At the PBEsol level, a (10-10)-oriented film of CTa2 (about 8 Å thick, with Nb for the outermost Ta) shows a work function φ of 3.33 eV. According to vdW-DF-cx, a CHf5N4(110) slab (I4/m) (20.4 Å film) has a work function φ of 2.29 eV.